non-crystalline HfO₂ with 6.7 surface OH groups per square nanometer, reaction O-H* + Hf(NMe2)4 → O-Hf(NMe2)3* + HNMe2 (Hf(NMe2)4 = tetrakis(dimethylamido)hafnium) at a full inhibitor layer of 1,2-ethanedithiol (bound by ethanedithiol + OH* → C2H5S2* + H2O; 3.3 per nm²), less one molecule per cell,, at a gas pressure of 10 Pa, in a 1.19 nm² simulation cell by transition-state theory on rev-vdW-DF2//r2SCAN+rVV10 (remark: not checked against measurements; from a constrained structure, not a true saddle; one patch of a glass that a learned potential made; with estimated vibrations) → log10 of the site-normalized net reaction rate in s⁻¹ at 150 °C, with competing channels neglected 4.0, log10 of the site-normalized net reaction rate in s⁻¹ at 250 °C, with competing channels neglected 2.4, log10 of the site-normalized net reaction rate in s⁻¹ at 350 °C, with competing channels neglected 0.8